Simulation summary

compound  case  method  remark  result
the reaction AlH2(iPr-amd)* → AlH(iPr-amd)* + H* on Al-terminated NiAl(100)  iPr-amd: N,N'-diisopropylacetamidinate  r²SCAN+rVV10//rev-vdW-DF2  the same calculation in rev-vdW-DF2 missed its lab check; the barrier may be far too high, as the path may not begin at the reactant's lowest pose  activation barrier from the adsorbed reactant 0.64 eV; energy of the transition state relative to the gas-phase reactant -2.72 eV
the reaction CHC* → C2* + H* on Mo/Si-terminated tetragonal MoSi2(110)  -  RPBE//rev-vdW-DF2  -  activation barrier from the adsorbed reactant 1.12 eV
the reaction SiBr2* → SiBr* + Br* on Si-terminated Mo5Si3(110)  -  RPBE//rev-vdW-DF2  -  activation barrier from the adsorbed reactant 0.63 eV; energy of the transition state relative to the gas-phase reactant -1.17 eV
the reaction Al(CH3CH(CH2)CH3)2(acac)* → Al(CH3CH(CH2)CH3)(acac)* + CH3CH(CH2)CH3* on Al/Cu-terminated η2-CuAl(001) (axes b < c < a)  acac: acetylacetonate  r²SCAN+rVV10//rev-vdW-DF2  the same calculation in rev-vdW-DF2 missed its lab check  activation barrier from the adsorbed reactant 0.41 eV; energy of the transition state relative to the gas-phase reactant -2.18 eV
the reaction AlH3(N(CH3)3)* → AlH3* + N(CH3)3* on Al/Co-terminated CoAl(110) precovered with 14.3 Al per nm²  0.91 nm² cell  rev-vdW-DF2  this method missed its lab check on clean surfaces' barriers  activation barrier from the adsorbed reactant 0.72 eV; energy of the transition state relative to the gas-phase reactant -1.00 eV
the reaction CH3C* → CH2C* + H* on Al/Cu-terminated θ-CuAl2(101)  -  RPBE//rev-vdW-DF2  -  activation barrier from the adsorbed reactant 1.16 eV
decomposition of adsorbed C$_{2}$H$_{4}$ to adsorbed CH$_{2}$CH and adsorbed H on silicon-terminated HfSi(210) (indexed with b < c < a)  -  optB88-vdW//rev-vdW-DF2  the same calculation in rev-vdW-DF2 missed its lab check  activation barrier from the adsorbed reactant 0.82 eV; energy of the transition state relative to the gas-phase reactant -0.03 eV
reaction Al(CH3)3* → Al(CH3)2* + CH3* on Rh(111) precovered with 1.3 hfac per nm²  1.57 nm² cell, hfac: hexafluoroacetylacetonate  optB88-vdW//rev-vdW-DF2  the same calculation in rev-vdW-DF2 missed its lab check on clean surfaces' barriers; an adsorbed state may be short-lived  activation barrier from the adsorbed reactant 0.08 eV
reaction Si$_{3}$H$_{8}$* → SiH$_{3}$SiH$_{2}$* + SiH$_{3}$* on Si-terminated tetragonal WSi$_{2}$(112) precovered with 4.0 N(CH$_{3}$)$_{2}$ per nm²  cell cross-section 1.24 nm^2  rev-vdW-DF2  this method missed its lab check on clean surfaces' barriers  activation barrier from the adsorbed reactant 1.75 eV; reverse activation barrier from the separately adsorbed products 2.35 eV; energy of the transition state relative to the gas-phase reactant 1.32 eV; energy of the transition state less that on the clean surface, both relative to the gas 1.36 eV
loss of one O atom from adsorbed HCHO to the Mo(110) surface, leaving CH$_{2}$* and O*, at an oxygen precoverage of 10.7 atoms per nm²  cell cross-section 1.12 nm^2  r²SCAN+rVV10//rev-vdW-DF2  the same calculation in rev-vdW-DF2 missed its lab check on clean surfaces' barriers; the layer has a lower arrangement that the search missed  activation barrier from the adsorbed reactant 0.96 eV; energy of the transition state less that on the clean surface, both relative to the gas 0.91 eV
surface reaction cyclo[CH$_{2}$CH$_{2}$CH$_{2}$CH$_{2}$CH](ads) → cyclo[CH$_{2}$CH$_{2}$CH$_{2}$CHCH](ads) + H(ads) on Pt(111)  -  rev-vdW-DF2  this method missed its lab check  activation barrier from the adsorbed reactant 0.49 eV
surface reaction AlHCl* → AlH* + Cl* on aluminum-terminated D023-ZrAl$_{3}$(110)  -  RPBE//rev-vdW-DF2  -  activation barrier from the adsorbed reactant 0.31 eV
Al(CH$_{3}$)$_{2}$Cl* dissociation to Al(CH$_{3}$)$_{2}$* + Cl* on the (110) face of Al-terminated Al$_{3}$Ti carrying 3.6 N(CH$_{3}$)$_{2}$ per nm²  cell cross-section 1.4 nm^2  r²SCAN+rVV10//rev-vdW-DF2  the same calculation in rev-vdW-DF2 missed its lab check on clean surfaces' barriers; an adsorbed state may be short-lived; the layer rearranges into a higher form than its reference, and a lower one may exist  activation barrier from the adsorbed reactant 0.39 eV
reaction Ir(Me-amd)(CO)2* → Ir(Me-amd)(CO)* + CO* on Ir(111) precovered with 1.9 Me-amd per nm²  1.61 nm² cell, Me-amd: N,N'-dimethylacetamidinate  r²SCAN+rVV10//rev-vdW-DF2  the same calculation in rev-vdW-DF2 missed its lab check on clean surfaces' barriers  activation barrier from the adsorbed reactant 0.07 eV; energy of the transition state relative to the gas-phase reactant -3.69 eV; energy of the transition state less that on the clean surface, both relative to the gas 0.31 eV
elementary step HCHO* → CH$_{2}$* + O* on Ru(0001) precovered with 1.9 cyclopentadienyl groups per nm²  cell cross-section 1.59 nm^2  RPBE//rev-vdW-DF2  -  activation barrier from the adsorbed reactant 0.85 eV; reverse activation barrier from the separately adsorbed products 1.72 eV
reaction Ru(C6H6)(chd)* → Ru(chd)* + C6H6* on Al-terminated RuAl(100) precovered with 16.1 H per nm²  1.61 nm² cell, chd: 1,3-cyclohexadiene  optB88-vdW//rev-vdW-DF2  the same calculation in rev-vdW-DF2 missed its lab check on clean surfaces' barriers; DFT didn't follow the whole path  activation barrier from the adsorbed reactant 1.22 eV
the reaction SiH2Cl2* → SiHCl2* + H* on Si-terminated Mo3Si(110) precovered with 3.7 PF3 per nm²  1.35 nm² cell  r²SCAN+rVV10//rev-vdW-DF2  the same calculation in rev-vdW-DF2 missed its lab check on clean surfaces' barriers; the layer rearranges into a higher form than its reference, and a lower one may exist; an adsorbed state may be short-lived  activation barrier from the adsorbed reactant 0.15 eV
the reaction SiH2N(CH3)2* → SiHN(CH3)2* + H* on Si/Ti-terminated Ti5Si3(0001)  -  optB88-vdW//rev-vdW-DF2  the same calculation in rev-vdW-DF2 missed its lab check; the program warned about an electronic state  activation barrier from the adsorbed reactant 0.42 eV
H atom transfer from adsorbed CH$_{2}$C(CH)CH$_{2}$ to the Al-terminated Ni$_{2}$Al$_{3}$(10-11) surface, leaving CH$_{2}$C(C)CH$_{2}$*  -  r²SCAN+rVV10//rev-vdW-DF2  the same calculation in rev-vdW-DF2 missed its lab check  activation barrier from the adsorbed reactant 1.74 eV
step AlCl3* → AlCl2* + Cl* on Cl-precovered IrAl(110) (Al/Ir termination, 7.8 Cl nm⁻²)  slab cell with a surface area of 1.02 nm²  rev-vdW-DF2  this method missed its lab check on clean surfaces' barriers; an adsorbed state may be short-lived; it may split as it lands; the layer rearranges into a higher form than its reference, and a lower one may exist; only an estimate, as no saddle converged; the reactant is unbound in this method, so this means little  activation barrier from the adsorbed reactant 0.39 eV
NiCl$_{2}$(ad) → NiCl(ad) + Cl(ad) on Ni/Si-terminated NiSi(111) precovered with 7.8 × 10¹⁴ Ni atoms/cm²  cell cross-section 1.16 nm^2  rev-vdW-DF2  this method missed its lab check on clean surfaces' barriers; it may split as it lands; the barrier may be too high, as the path starts above the reactants' lowest state; the saddle has no imaginary mode on a rigid slab  activation barrier from the adsorbed reactant 0.26 eV
the reaction OH* → H* + O* on Hf/N-terminated HfN(100)  -  optB88-vdW//rev-vdW-DF2  the same calculation in rev-vdW-DF2 missed its lab check; the barrier may be too low, as DFT didn't follow the whole path  activation barrier from the adsorbed reactant 1.49 eV